* WO3 (P6), temperature: 300: r2SCAN+U lattice thermal conductivity along c at 300 K by the Boltzmann equation in r2SCAN+U 9.41 W/(m K)
* AlTiTaO6 (P42nm), temperature: 300: r2SCAN+U lattice thermal conductivity along c at 300 K by the Boltzmann equation in r2SCAN+U 3.68 W/(m K)
* lead copper oxide (PbCu2O2) (C2/c, no. 15), temperature: 300: r2SCAN+U lattice thermal conductivity along c at 300 K by the Boltzmann equation in r2SCAN+U 2.36 W/(m K)
* delafossite CuScO2 (R-3m, no. 166), temperature: 300: r2SCAN+U lattice thermal conductivity along c at 300 K by the Boltzmann equation in r2SCAN+U 32.49 W/(m K)
* TiV2O7 (Pna21), temperature: 300: r2SCAN+U lattice thermal conductivity along c at 300 K by the Boltzmann equation in r2SCAN+U 1.58 W/(m K)
* copper rhodium oxide (CuRhO2) (P63/mmc, no. 194), temperature: 300: r2SCAN+U lattice thermal conductivity along c at 300 K by the Boltzmann equation in r2SCAN+U 78.65 W/(m K)
* LaTiAsO6 (P6322), temperature: 300: r2SCAN+U lattice thermal conductivity along c at 300 K by the Boltzmann equation in r2SCAN+U 7.45 W/(m K)
* potassium copper oxide (KCuO2) (Pmmm, no. 47), temperature: 300: r2SCAN+U lattice thermal conductivity along c at 300 K by the Boltzmann equation in r2SCAN+U 5.06 W/(m K)
* garnet-type Li3Lu3Mo2O12, temperature: 300: r2SCAN+U lattice thermal conductivity along c at 300 K by the Boltzmann equation in r2SCAN+U 1.61 W/(m K)
* platinum titanium oxide (Pt2TiO6) (P42/mnm, no. 136), temperature: 300: r2SCAN+U lattice thermal conductivity along c at 300 K by the Boltzmann equation in r2SCAN+U 36.34 W/(m K)
* double perovskite Ba2MgMoO6, temperature: 300: r2SCAN+U lattice thermal conductivity along c at 300 K by the Boltzmann equation in r2SCAN+U 7.02 W/(m K)
* copper indium aluminum oxide (Cu6In5AlO12) (P-31m, no. 162), temperature: 300, grain: 50: r2SCAN+U lattice thermal conductivity along c at 300 K by the Boltzmann equation in r2SCAN+U 13.84 W/(m K), share of the lattice thermal conductivity in r2SCAN+U at 300 K that is left in grains of 50 nm 39 %